{"compound": "Ta3VNi8Ga4", "space_group": "Pm-3m", "method": "r²SCAN", "elastic shear modulus [GPa]": 52, "E [GPa]": 144}
{"compound": "naphthalene (C10H8)", "method": "r²SCAN+rVV10", "elastic shear modulus [GPa]": 6, "E [GPa]": 16}
{"compound": "La2VN3", "space_group": "Immm", "method": "r²SCAN", "elastic shear modulus [GPa]": 85, "E [GPa]": 216}
{"compound": "Co3 Rh1", "space_group": "Fm-3m", "method": "r²SCAN", "elastic shear modulus [GPa]": 65, "E [GPa]": 176}
{"compound": "Ge1 Mo1 P6 Si1", "space_group": "P1", "method": "r²SCAN+rVV10", "elastic shear modulus [GPa]": 90, "E [GPa]": 218}
{"compound": "Er2MnAl3", "space_group": "R-3m", "method": "r²SCAN", "elastic shear modulus [GPa]": 64, "E [GPa]": 153}
{"compound": "C2 Cr2 Mn5 Ti10", "space_group": "I4/mmm", "method": "r²SCAN", "elastic shear modulus [GPa]": 69, "E [GPa]": 171}
{"compound": "Mn1 O3 Pb2", "space_group": "Pmmn", "method": "r²SCAN+U+rVV10", "elastic shear modulus [GPa]": 18, "E [GPa]": 47}
{"compound": "F3 Sc1", "space_group": "P6322", "method": "r²SCAN", "elastic shear modulus [GPa]": 30, "E [GPa]": 64}
{"compound": "titanite-type MnSi2O5", "method": "r²SCAN+U", "elastic shear modulus [GPa]": 72, "E [GPa]": 187}
{"compound": "chondrodite Mg5Si2O8F2", "method": "r²SCAN", "elastic shear modulus [GPa]": 78, "E [GPa]": 194}
{"compound": "Al2 C2 Mg2 S1", "space_group": "R-3m", "method": "r²SCAN+rVV10", "elastic shear modulus [GPa]": 79, "E [GPa]": 195}
{"compound": "Cu1 Sb1 Te2", "space_group": "R-3m", "method": "r²SCAN+rVV10", "elastic shear modulus [GPa]": 25, "E [GPa]": 68}
{"compound": "kagome CsTi3Bi5", "method": "r²SCAN", "elastic shear modulus [GPa]": 15, "E [GPa]": 38}
{"compound": "Co5 Sc1 Si2", "space_group": "P4/mmm", "method": "GGA-PBEsol", "elastic shear modulus [GPa]": 43, "E [GPa]": 117}
{"compound": "phenakite-type Li2BeF4", "method": "r²SCAN+rVV10", "elastic shear modulus [GPa]": 18, "E [GPa]": 49}
{"compound": "VN", "space_group": "R-3m", "measured": "VN (Fm-3m): shear modulus 159 GPa (isotropic average); VN (NaCl type, Fm-3m): Young's modulus 357 GPa", "method": "GGA-PBEsol", "elastic shear modulus [GPa]": 263, "E [GPa]": 635}
{"compound": "Co2Rh4Be2Al3", "space_group": "I4/mmm", "method": "r²SCAN", "elastic shear modulus [GPa]": 116, "E [GPa]": 293}
{"compound": "BaFe2O4", "space_group": "Cc", "method": "r²SCAN+U", "elastic shear modulus [GPa]": 33, "E [GPa]": 89}
{"compound": "CaFeN", "space_group": "P42/mmc", "method": "GGA-PBEsol", "elastic shear modulus [GPa]": 64, "E [GPa]": 158}
{"compound": "Sc2 Se3", "space_group": "R-3c", "method": "r²SCAN", "elastic shear modulus [GPa]": 33, "E [GPa]": 87}
{"compound": "dhcp Co", "measured": "Co (hcp, P63/mmc): Young's modulus 209 GPa (polycrystal, 293 K, annealed); Co (ε, hexagonal, P63/mmc): shear modulus 76 GPa", "method": "r²SCAN", "elastic shear modulus [GPa]": 106, "E [GPa]": 274}
{"compound": "O4 Os1 Sc1", "space_group": "I41md", "method": "r²SCAN", "elastic shear modulus [GPa]": 87, "E [GPa]": 230}
{"compound": "Al3 Pt2 Si1", "space_group": "Pn-3m", "method": "GGA-PBEsol", "elastic shear modulus [GPa]": 45, "E [GPa]": 124}
{"compound": "Ca3C3Se", "space_group": "P-6m2", "method": "r²SCAN", "elastic shear modulus [GPa]": 32, "E [GPa]": 83}
{"compound": "Al1 Ni1 P4 Si2", "space_group": "I-42m", "method": "r²SCAN", "elastic shear modulus [GPa]": 34, "E [GPa]": 93}
{"compound": "Mo5 N3 Ti1 Zr2", "space_group": "P4/mmm", "method": "r²SCAN", "elastic shear modulus [GPa]": 147, "E [GPa]": 374}
{"compound": "As1 B2 P1", "space_group": "I-42d", "method": "r²SCAN", "elastic shear modulus [GPa]": 155, "E [GPa]": 349}
{"compound": "TiV2O6", "space_group": "Fdd2", "method": "r²SCAN+U", "elastic shear modulus [GPa]": 68, "E [GPa]": 180}
{"compound": "Ga1 Mo2 O6", "space_group": "P42/mnm", "method": "r²SCAN", "elastic shear modulus [GPa]": 124, "E [GPa]": 320}
{"compound": "MgAl2O4 spinel", "space_group": "Fd-3m", "measured": "shear modulus 108.5 GPa (cubic), Young's modulus 238 GPa (ceramic)", "method": "r²SCAN", "elastic shear modulus [GPa]": 107, "E [GPa]": 272}
{"compound": "As1 Li5 O1", "space_group": "C2/m", "method": "r²SCAN+rVV10", "elastic shear modulus [GPa]": 40, "E [GPa]": 92}